Formula & Symmetry & Theory & Result \\
\hline
rhombohedral Ca$_3$Bi$_2$Al$_2$O$_3$ & R32, rhombohedral & DFT (r2SCAN) & shear modulus of elasticity 33 GPa; elastic modulus 83 GPa \\
monoclinic LiCdZn$_7$GaSe$_8$S$_2$ & P2/m, monoclinic & r2SCAN+rVV10 & compression modulus 49 GPa \\
Ba9Hg2Te9 & P4/mmm & r2SCAN+rVV10 & ρ$_{calc}$ 5.59 g/cm³; E$_{coh}$ 4.05 eV/atom \\
Co2Cr3O12 & Pbcn & DFT (r2SCAN) & ρ$_{calc}$ 4.17 g/cm³; energy above the lowest-energy combination of other phases 9 meV atom⁻¹; E$_{coh}$ 4.75 eV/atom \\
hexagonal Nb$_2$CSe$_2$ & P6$_3$mc, hexagonal & r2SCAN+rVV10 & ρ$_{calc}$ 6.87 g/cm³; energy above the lowest-energy combination of other phases 45 meV atom⁻¹; E$_{coh}$ 6.22 eV/atom; total density of states (TDOS) at E$_F$ 0.14 per eV per atom \\
L21 Pd$_2$MnIn & - & DFT (r2SCAN) & ρ$_{calc}$ 9.80 g/cm³; energy above the lowest-energy combination of other phases -4 meV atom⁻¹; E$_{coh}$ 4.02 eV/atom; total density of states (TDOS) at E$_F$ 0.41 per eV per atom \\
tetragonal Tl$_2$Ba$_3$Mo$_3$Re$_2$O$_{20}$ & I4$_1$/a, tetragonal & hybrid DFT (HSE06) & calculated lowest direct bandgap 3.79 eV \\
tetragonal LaCoSi & P4/nmm, tetragonal & DFT (r2SCAN) & ρ$_{calc}$ 6.18 g/cm³; E$_{coh}$ 5.08 eV/atom \\